DFT results

When KNa₂BP₂ in I4/mmm, tetragonal is calculated with r2SCAN+rVV10, the atomic volume is 25.3 Å³/atom.